Simulation summary

With r2SCAN, we obtain for Cu4MnTeSe3 (space group Cm) a mass density of 6.105 g/cc, an average nearest-neighbor distance ⟨d_NN⟩ of 2.432 Å, a cell length a of 8.042 Å, a cell parameter along the b axis of 7.936 Å, a cell length c of 6.954 Å and a lattice parameter β (conventional cell) of 124.3 °.

Calculations on Co2Mn4SiGe (space group P-4m2, No. 115) with r2SCAN (remark: doubtful) yield a mass density of 7.792 g/cc, an average nearest-neighbor distance ⟨d_NN⟩ of 2.465 Å, a Ge–neighbour distance averaged over the 8 closest atoms of 2.495 Å and a Si–neighbour distance averaged over the 8 closest atoms of 2.456 Å.

With PBEsol, we obtain for ordered K0.25Na1.75O (space group P3m1, No. 156) a mass density of 1.891 g/cc, an average nearest-neighbor distance ⟨d_NN⟩ of 2.308 Å, a cell length a of 7.371 Å, a Na–neighbour distance averaged over the 3 closest atoms of 2.292 Å and a K–neighbour distance averaged over the 3 closest atoms of 2.593 Å.

Calculations on In4Si (space group P-1, No. 2) with PBEsol yield a mass density of 6.722 g/cc, an average nearest-neighbor distance ⟨d_NN⟩ of 2.837 Å, a cell length a of 5.735 Å, a cell parameter along the b axis of 5.763 Å, a cell length c of 8.371 Å and a Si–neighbour distance averaged over the 12 closest atoms of 3.315 Å.

With r2SCAN, we obtain for Co4Ag4Cu3Ru (space group Cm) a mass density of 9.651 g/cc, an average nearest-neighbor distance ⟨d_NN⟩ of 2.514 Å, a cell length a of 9.009 Å, a cell parameter along the b axis of 5.475 Å, a cell length c of 7.618 Å and a lattice parameter β (conventional cell) of 118.6 °.

With r2SCAN, we obtain for Rb2Cs2TeSe (space group Imma, No. 74) a mass density of 3.475 g/cc, an average nearest-neighbor distance ⟨d_NN⟩ of 3.614 Å, a cell length a of 8.511 Å, a cell parameter along the b axis of 8.528 Å, a cell length c of 16.94 Å and a Te–neighbour distance averaged over the 8 closest atoms of 3.755 Å.

With r2SCAN, we obtain for Ru4YAs2P10 (space group P1, No. 1) a mass density of 5.895 g/cc, an average nearest-neighbor distance ⟨d_NN⟩ of 2.365 Å, a cell length a of 7.034 Å, a cell parameter along the b axis of 7.036 Å, a cell length c of 7.038 Å and a P–neighbour distance averaged over the 4 closest atoms of 2.344 Å.

Calculations on Nb2Sr3O8 (space group R-3m, No. 166) with r2SCAN yield a mass density of 4.686 g/cc, an average nearest-neighbor distance ⟨d_NN⟩ of 1.988 Å, a cell length a of 5.929 Å, a cell length c of 20.14 Å and a Sr–neighbour distance averaged over the 4 closest atoms of 2.537 Å.